Crystal; Symmetry; System; Functional; Average B–N bond length over 2 bonds to the defect B [Å]
wurtzite GaN; P63mc; B on Ga's site next to a vacancy of Ga, charge -1, C1 symmetry; HSE06 at r2SCAN's lattice; 1.618